Computed values

At the r²SCAN+rVV10 level, Al_5 supported on β-Si3N4 (10-10) with 4.5 NH2 per nm² and 4.5 NH per nm² (lowest-lying isomer found, unreacted with the support) (remark: this method missed its lab check) shows an excess energy per atom relative to the bulk metal of 1.30 eV, an energy released per atom on forming the adsorbed cluster from free gas-phase atoms (positive if exothermic) of 2.44 eV and an E_frag (3 + 2 atoms, fragments adsorbed) of 1.75 eV.

According to r²SCAN+rVV10//rev-vdW-DF2, the reaction CH3CH2I* → CH3CHI* + H* on Mo(110) precovered with 10.7 CO per nm² (1.12 nm² cell) (remark: the same calculation in rev-vdW-DF2 missed its lab check on clean surfaces' barriers; the layer rearranges into a higher form than its reference, and a lower one may exist; an adsorbed state may be short-lived) has a reverse reaction barrier with respect to separately adsorbed products of 0.72 eV.

According to r²SCAN+rVV10, the reaction Ga-O + HF → Ga-F + H-O of one molecule with one Ga-O bond in Ga2O3 in the amorphous state (final state, r(Ga–O) = 1.78 Å before reaction, one bond chosen for a low product energy, attacked GaO_4, leaving OGa_2, angle to the bond 140°) (remark: a learned potential made the glass; other bonds change too; the molecule falls apart with no barrier; the attacked bond doesn't fully break) has a partial charge of the attacked gallium from Bader analysis of 2.03 e, a net atomic charge of the leaving O from Bader analysis of -1.32 e, a QTAIM charge of the molecule's F atom of -0.80 e and a QTAIM charge of the transferred H atom of 0.65 e.

According to DD-r²SCAN, Sn on P's site in zinc-blende GaP in F-43m (net spin 2 μB at charge +1 and 1 μB at charge 0) (remark: the spin is unsure) has a charge-state transition level (+1/0) referenced to the VBM of 0.27 eV and a charge-state transition level (+1/0) under the CBM of 2.08 eV. In experiments on GaP (F-43m), the defect level below the conduction band is 65.5 meV, or 0.0655 eV (for Sn, donor) and the defect level below the conduction band is 0.072 eV (for Sn, donor).

According to optB88-vdW//rev-vdW-DF2, the breakup of surface-bound CH3OH into adsorbed CH3 and OH fragments on the (111) face of rhodium already carrying 3.0 CH2CHCH2 per square nanometer (simulation cell of 1.01 nm² in the surface plane) (remark: the same calculation in rev-vdW-DF2 missed its lab check on clean surfaces' barriers; a lower path, on which other bonds change too, may exist) has an activation barrier relative to the adsorbed reactant of 1.95 eV, a reverse reaction barrier with respect to separately adsorbed products of 2.09 eV and an Ea,app (from the gas-phase reactant) of 1.41 eV.

At the harmonic transition-state theory on RPBE//rev-vdW-DF2 level, the reaction HI* → H* + I* on Ir(111) precovered with 2.9 CH2CHCH2 per nm² (1.03 nm² cell) (remark: an adsorbed state may be short-lived; no saddle, as the path falls straight to the products) shows a log10 of the forward rate constant in s⁻¹ at 200 °C of 10.4, a log10 of the forward rate constant in s⁻¹ at 300 °C of 10.8 and a log10 of the forward rate constant in s⁻¹ at 400 °C of 11.2.

At the HSE06 on r²SCAN geometries level, a Zn atom (bonded to 4 O; to 3 O without the defect; 2.67 Å from the defect) at interstitial H (charge -1; as a hydroxyl; nearest metals Zn at 2.4 Å, Ga at 2.4 Å, Zn at 2.5 Å, Zn at 2.7 Å and Zn at 2.7 Å) in amorphous Ga-Zn oxide (Ga:Zn = 1:5) (remark: such values missed their lab check; a learned potential made the glass; metals trap two of the electrons, and in HSE06 such forms are almost never as stable as charge +1; includes a lasting rearrangement of the glass) shows a ⁶⁷Zn NMR quadrupolar coupling parameter C_Q of 19.9 MHz.

At the rev-vdW-DF2 level, SiH2I on the Si-terminated (111) surface of NiSi2 precovered with 6.1 I/nm² (simulation cell of 1.15 nm² in the surface plane) shows a net atoms-in-molecules (AIM) charge of the adsorbate of 0.07 e, an adsorption-induced work function change of -0.23 eV and a highest harmonic wavenumber of the adsorbate of 2208 cm-1.